Formula	Symmetry	System	Theory	Result
C1 Y2	-	film with its surfaces parallel to the (112̄0) planes, about 7 Å thick, with lutetium in place of the outermost yttrium	r²SCAN+SOC	workfunction 2.93 eV
Mg4 Zn3	P6/mmm, no. 191	silver dopant on a magnesium site (14-fold site), 1 out of 24	r²SCAN+D3(BJ)-ATM	energy of substitution -0.13 eV
Nb14 Pt1 V1	P4/mmm, no. 123	titanium dopant on a niobium site (site 1 of 5), 1 out of 28	HSE12s	average DOS within approximately ±0.4 eV of the Fermi level 0.941 states/eV per atom
SrHN	Cmcm	-	optB88-vdW	theoretical electronic band gap 1.22 eV